Calculations on zinc substituting for nickel at the Σ9 (221)[11̄0] symmetric tilt grain boundary in CsCl-type NiAl (area per solute atom of 0.74 nm²) with DFT (PBEsol) (remark: not checked against measurements) yield a segregation energy from a substitutional site in bulk NiAl (negative if bound) (most stable site) of -0.76 eV.